{"compound": "La at the fcc Cu Σ5 (310)[001] symmetric tilt GB", "system": "solute on the Cu site 1.1 Å away from the interface plane, boundary area of 0.81 nm² per solute atom", "method": "r²SCAN", "remark": "this method missed its lab check", "segregation energy from a substitutional site in bulk Cu (negative if bound) [eV]": -1.50}